| formula | symmetry | method | result |
|---|---|---|---|
| BaSiO3 | Pna21 | r²SCAN | total magnetic moment per atom 0.0 Bohr magnetons per atom |
| Cs8Cu7Br16 | No. 71 | r²SCAN | computed minimum vertical gap between the valence and conduction bands 0.62 eV |
| Rb2MnTe2 | No. 72 | GGA-PBE | computed minimum vertical gap between the valence and conduction bands 1.95 eV |
| LiAlVO3 | No. 5 | r²SCAN | theoretical density 4.30 g/cm³; decomposition energy (negative if stable) 102 meV per atom; cohesive energy E_c 5.70 eV atom⁻¹ |
| EuGd2Se4 | No. 122 | GGA-PBE | total magnetic moment per atom 0.0 Bohr magnetons per atom |
| K2AuP | No. 63 | r²SCAN | E_f -0.6 eV atom⁻¹ |
| YSiTe3 | No. 148 | r²SCAN with spin-orbit coupling | bandgap computed using r2SCAN with SOC 1.01 eV |
| KCaYSe3 | No. 11 | HSE | computed minimum vertical gap between the valence and conduction bands 2.76 eV |